r2SCAN meta-GGA run on orthorhombic Sr2Cu3O5 (Cmmm, #65), uniaxial strain ∥ [100]: -0.8% finished: average DOS within approximately ±0.2 eV of the Fermi level = 0.308 states/eV per atom, strain energy = 0.534 meV atom⁻¹, uniaxial normal stress (compression negative) = -1.551 GPa
r2SCAN+rVV10 run on trigonal MoPd3Si5 (P3m1, #156), same cell size and shape as MoNi3Si5 finished: average DOS within approximately ±0.2 eV of the Fermi level = 0.383 states/eV per atom
r2SCAN meta-GGA run on tetragonal Zr2HgAl (P4/mmm, #123) finished: average DOS within approximately ±0.2 eV of the Fermi level = 0.694 states/eV per atom, ⟨vF⟩ = 4.229 10⁵ m/s
HSE06 hybrid DFT run on rhombohedral Ge7Si2C (R3m, #160) finished: average DOS within approximately ±0.2 eV of the Fermi level = 0.045 states/eV per atom
rev-vdW-DF2 run on orthorhombic MnFe3PdNi3 (Imm2, #44) finished: average DOS within approximately ±0.2 eV of the Fermi level = 0.974 states/eV per atom, spin polarisation near the Fermi level = -7.32 %, maximum local spin moment = 2.834 μ_B
SOGGA11 run on trigonal PdNi3Au3In3 (P3m1, #156), -2.4% biaxial strain in (0001), no Poisson relaxation finished: average DOS within approximately ±0.2 eV of the Fermi level = 0.539 states/eV per atom, strain energy = 19.15 meV atom⁻¹, mean in-plane normal stress in the tension-positive convention = -6.917 GPa
r2SCAN+SOC run on rhombohedral InGa2BSb4 (R3m, #160), at 4 gigapascals finished: average DOS within approximately ±0.2 eV of the Fermi level = 0.055 states/eV per atom
DFT (PBEsol) run on orthorhombic NbW5Mo (Fmm2, #42), +2% biaxial strain in (010), no Poisson relaxation finished: average DOS within approximately ±0.2 eV of the Fermi level = 0.448 states/eV per atom, strain energy = 25.59 meV atom⁻¹, mean in-plane normal stress in the tension-positive convention = 12.29 GPa
TM run on Fe5Pt2 (C2/m) finished: average DOS within approximately ±0.2 eV of the Fermi level = 0.740 states/eV per atom, spin polarisation near the Fermi level = -42.42 %, maximum local spin moment = 2.797 μ_B
optB86b-vdW run on FePd2PtNi4 (Pmmm), on the lattice of FeCo2PtNi4 finished: average DOS within approximately ±0.2 eV of the Fermi level = 1.163 states/eV per atom, spin polarisation near the Fermi level = -45.63 %, maximum local spin moment = 2.795 μ_B
PBEsol+D3(BJ) run on tetragonal NaAlSi (P4/nmm, #129) finished: average DOS within approximately ±0.2 eV of the Fermi level = 0.151 states/eV per atom
HSE06 hybrid DFT run on tetragonal TaVSi2As2 (P4mm, #99), (110) biaxial strain, ε = +3.6% finished: average DOS within approximately ±0.2 eV of the Fermi level = 0.177 states/eV per atom, strain energy = 46.48 meV atom⁻¹, mean in-plane normal stress in the tension-positive convention = 12.58 GPa
r2SCAN meta-GGA run on rhombohedral V2WCr2 (R-3m, #166) finished: average DOS within approximately ±0.2 eV of the Fermi level = 0.556 states/eV per atom, G_Hill = 87.85 GPa, E_Hill = 235.6 GPa, elastic stiffness c11 = 359.3 GPa, elastic stiffness c12 = 175.1 GPa, elastic stiffness c13 = 209.0 GPa
DFT-LDA run on TiZnAl (P63/mmc), -2% uniaxial strain along [1-100] (remark: doubtful) finished: average DOS within approximately ±0.2 eV of the Fermi level = 0.502 states/eV per atom
SOGGA run on cubic MgIrRhAl (F-43m, #216), +3% biaxial strain in (001), no Poisson relaxation finished: average DOS within approximately ±0.2 eV of the Fermi level = 0.292 states/eV per atom, ⟨vF⟩ = 8.607 10⁵ m/s, strain energy = 31.48 meV atom⁻¹, mean in-plane normal stress in the tension-positive convention = 11.60 GPa
r2SCAN meta-GGA run on rhombohedral Zr4Ru2NiGa (R-3m, #166), uniaxial strain ∥ [0001]: -0.8% finished: average DOS within approximately ±0.2 eV of the Fermi level = 0.755 states/eV per atom, strain energy = 0.424 meV atom⁻¹, uniaxial normal stress (compression negative) = -0.974 GPa
BEEF-vdW run on orthorhombic CoPtNi3Al3 (Amm2, #38), (010) biaxial strain, ε = +1.5% finished: average DOS within approximately ±0.2 eV of the Fermi level = 0.626 states/eV per atom
DFT (PBEsol) run on ε-Pu (Im-3m) (remark: not the ground state) finished: average DOS within approximately ±0.2 eV of the Fermi level = 5.489 states/eV per atom, ⟨vF⟩ = 1.543 10⁵ m/s, spin polarisation near the Fermi level = 81.92 %, G_Hill = 9.11 GPa, E_Hill = 25.70 GPa, maximum local spin moment = 5.217 μ_B; vs experimental value: Pu (P21/m): shear modulus 41.8 GPa (293 K); Pu (monoclinic, P21/m): Young's modulus 96.5 GPa
rev-vdW-DF2 run on tetragonal RuCu2O5 (I4mm, #107), (001) biaxial strain, ε = -0.8% finished: average DOS within approximately ±0.2 eV of the Fermi level = 0.231 states/eV per atom, strain energy = 1.439 meV atom⁻¹, mean in-plane normal stress in the tension-positive convention = -1.695 GPa
DFT-LDA run on tetragonal CuMo8 (I4/mmm, #139) finished: average DOS within approximately ±0.2 eV of the Fermi level = 0.797 states/eV per atom
LDA (VWN) run on hexagonal Pt2Si3 (P63/mmc, #194), uniaxial strain ∥ [11-20]: -0.5% finished: average DOS within approximately ±0.2 eV of the Fermi level = 0.303 states/eV per atom
DFT-LDA run on tetragonal ZrPd5Ga (P4/mmm, #123), uniaxial strain ∥ [001]: +2% finished: average DOS within approximately ±0.2 eV of the Fermi level = 0.187 states/eV per atom
HSE06 hybrid DFT run on UBC (Cmcm) finished: average DOS within approximately ±0.2 eV of the Fermi level = 0.578 states/eV per atom
AM05 run on tetragonal MnNiN2 (I-42d, #122) finished: average DOS within approximately ±0.2 eV of the Fermi level = 0.725 states/eV per atom